Simulation summary

| crystal | symmetry | case | functional | remark | result |
|---|---|---|---|---|---|
| Y₂AgGa₃ | P3m1 | - | r2SCAN | - | calculated band gap 0.0 eV |
| WNi12Ga3 | P4/mmm | - | r2SCAN | - | energy of the cheapest swap of two unlike atoms -0.56 eV |
| Cu₂CdO₄ | I4₁/a | (110) facet | r2SCAN | may be polar | surface energy 1.5 J/m² |
| ZrTi₂S | P4₂/n | - | r2SCAN | - | largest atomic moment 0.36 μB; magnetisation 0.00 T; size of the spin polarisation at Fermi level 0.00 %; lead of parallel spins over the best other order -5 meV per magnetic atom |
| CaLaNi₂ | Amm2 | - | r2SCAN | - | shear modulus 19 GPa; Young's modulus 51 GPa |
| LiNiRuSi | F-43m | - | r2SCAN | - | magnetic moment 0.0 μB per atom |
| BaPt | P6₃/mmc | (112̄4) facet | r²SCAN+rVV10 | - | work function 2.5 eV |
| Pd₈Ga₂Te | C2/m | - | r2SCAN | - | shear modulus 32 GPa; Young's modulus 88 GPa |
| CuGa₈(BF₄)₇F₄ | P1 | - | r2SCAN | - | formation energy -2.5 eV per atom |
| La2O2Te | I4/mmm | - | r2SCAN | - | electronic permittivity by r2SCAN 6.21 |
| Y₈Sc₇CrO₂₄ | P1̄ | (201) facet | r2SCAN | - | surface energy 1.4 J/m² |
| Ba₂SiSe₂S₂ | P2₁/m | - | r²SCAN+rVV10 | - | bulk modulus 35 GPa |